InGaZnO4 in the amorphous state, Zn atom (bonded to 4 O; 3.83 Å from the defect) at an O vacancy (charge 0; the missing O was bonded to 1 In, 1 Ga and 2 Zn; nearest metals Zn at 1.5 Å, Ga at 2.0 Å, Zn at 2.3 Å, In at 2.9 Å and Ga at 3.3 Å) | DFT (r2SCAN) (remark: not checked against measurements; a learned potential made the glass; with the core hole its sign may differ) | initial-state Zn 1s binding-energy shift (relative to its element's mean in the defect-free film) 0.56 eV | initial-state Zn 1s binding-energy shift (relative to the same atom without the defect) 0.26 eV